gas-phase reaction Mo(CH2CHCH2)4 → Mo(CH2CHCH2)2 + CH2CHCH2CH2CHCH2
functional: PBE0-D3(BJ)
remark: not checked against measurements; a ground state's spin is unsure
reaction enthalpy ΔrH at T = 298 K: 202.3 kJ mol⁻¹
reaction entropy ΔS at T = 298 K and p = 1 bar: 266 J/(mol K)

gas-phase reaction Al(N(CH3)2)2(EtCp) → AlH(N(CH3)2)(EtCp) + CH3NCH2
functional: ωB97M(2)//PBE0-D3(BJ)
remark: not checked against measurements
reaction enthalpy ΔrH at T = 298 K: 148.0 kJ mol⁻¹

the gas-phase reaction SiH2(CH3)2 → C2H6 + SiH2
functional: ωB97M-V//PBE0-D3(BJ)
remark: not checked against measurements
reaction enthalpy ΔrH at T = 298 K: 270.5 kJ mol⁻¹

gas-phase reaction Hf(CH3O)(MeCp)2(CH3) + HOSiH2OSiH2OH → Hf(OSiH2OSiH2OH)(MeCp)2(CH3) + CH3OH, second reactant: a molecular model of a pair of neighbouring silanols; surface modeled: silica
functional: PBE0-D3(BJ)//ωB97X-D3(BJ)
remark: not checked against measurements
enthalpy change of the reaction at 298 K: -41.1 kJ mol⁻¹

gas-phase reaction CH2CHC(O)CHCHCCH → CHCCHCHCO + CH2CH
functional: ωB97M-V//PBE0-D3(BJ)
remark: not checked against measurements
reaction enthalpy ΔrH at T = 298 K: 360.6 kJ mol⁻¹

gas-phase reaction MoCpMe(CO)3 + H2 → MoCpH(CO)3 + CH4
functional: r2SCAN-D4//PBE0-D3(BJ)
remark: not checked against measurements
reaction enthalpy ΔHr at T = 298 K: -92.7 kJ mol⁻¹

gas-phase reaction As(OiPr)3 + H2O → As(OH)(OiPr)2 + iPrOH
functional: CCSD(T)//PBE0-D3(BJ)
remark: not checked against measurements
reaction enthalpy ΔHr at T = 298 K: 8.8 kJ mol⁻¹

gas-phase reaction CH3C(CH2)CH3 → CH3CCH2 + CH3
functional: r2SCAN+rVV10//PBE0-D3(BJ)
remark: not checked against measurements
reaction enthalpy ΔrH at T = 298 K: 378.7 kJ mol⁻¹